Calculated properties

[r²SCAN+D3(BJ)-ATM] Sr2Pd3 [Cmce]: volume = 23 Å^3/atom
[DFT-HSE06] ordered In0.875Ga0.125Te [#5], neutral indium vacancy (site 4 of 5), 32-atom cell, μi = μi(pure element) (remark: doubtful: it includes the strain energy of another functional's geometry): formation enthalpy = 0.2 eV
[PET-OMAD-S (machine-learned potential)] AuInSn [P42/mmc]: elastic stiffness coefficient c44 = 4.89 GPa, Poisson's ratio (Hill) = 0.444
[DFT (LDA)] Cu2SnBr6, neutral antisite tin on the copper sublattice in a sheet, 36-atom host supercell (remark: doubtful): total spin moment ms of the cell = 0.000 μ_B, largest single-site spin moment (m_max) = 0.000 μ_B
[DFT-r2SCAN] ordered SnS0.2Te0.8(11-20) [#166], t_film = 4.4 Å: electron affinity = 3.7 eV
[rev-vdW-DF2] Y4ScSe7 [Cm], S substituting for Se (site 5 of 7), 1 in 21 (remark: doubtful: it includes the strain energy of another functional's geometry): substitution energy E_sub = -0.6 eV
[HISS] EuAu2Ge2(100) [#139], t_film = 8.8 Å: computed bandgap energy = 0.0 eV
[mBEEF] MgCd3STe3(11-20) [#156], t_film = 6.7 Å (remark: doubtful: it includes the strain energy of another functional's geometry): surface energy = 0.2 J m⁻²